RuAl in Pm-3m, free-standing 0.78 nm thick (111) film, 9 atomic layers, both faces Al-terminated, 300 K, current along [1-21]; PBEsol + non-self-consistent spin-orbit coupling on rescaled r²SCAN geometries (remark: not checked against measurements); G_ball/W 5.25 G₀/nm; ballistic conductance per unit area 0.526 ×10¹⁵ S/m²; per-area ballistic conductance ratio (G/A)/(G/A)_bulk 0.392; conductivity relative to bulk at the same constant relaxation time 0.190